Computed values

formula  space group  system  method  remark  result
monoclinic W12Pt2AgAl  P2/m  -  PBEsol  -  mean density of states in a window of roughly ±0.4 eV centred on EF 0.720 states/eV per atom
cubic FeNi2O4  Fd-3m  -2.25% (001) biaxial strain, out-of-plane dimension fixed  PBE  doubtful  mean density of states in a window of roughly ±0.4 eV centred on EF 0.707 states/eV per atom
InBPAs  Pmm2  -  PBEsol  -  mean density of states in a window of roughly ±0.4 eV centred on EF 0.138 states/eV per atom; total energy with respect to the Pm-ordered phase -2.579 meV atom⁻¹
monoclinic WMoS2Te2  Pm  +1.6% strain along [010], no Poisson relaxation  PBE+D3(BJ)  -  mean density of states in a window of roughly ±0.4 eV centred on EF 0.321 states/eV per atom; E(ε) − E(0) 2.309 meV atom⁻¹; tension-positive uniaxial stress 2.203 GPa
orthorhombic VNbO4  Pmma  +3% uniaxial strain parallel to [010]  PBEsol  -  mean density of states in a window of roughly ±0.4 eV centred on EF 0.429 states/eV per atom; spin polarization near the Fermi level 48.98 %; maximum site-projected spin moment 1.415 μB
hexagonal W3HfS4Se4  P-6m2  -  PBE+D3(BJ)  -  mean density of states in a window of roughly ±0.4 eV centred on EF 0.181 states/eV per atom
cubic PtCdPb  P-43m  -  SCAN  -  mean density of states in a window of roughly ±0.4 eV centred on EF 0.429 states/eV per atom
Mo2C  Pbcn  +1% biaxial strain in the (001) plane  PBEsol  -  mean density of states in a window of roughly ±0.4 eV centred on EF 0.579 states/eV per atom; E(ε) − E(0) 4.477 meV atom⁻¹; average of the two in-plane principal stresses (tension taken as positive) 5.504 GPa